ordered LuTa0.5Nb0.5O4 (space group C2), 1 + 1 superlattice | r2SCAN meta-GGA | calculated E_gap: 4.09 eV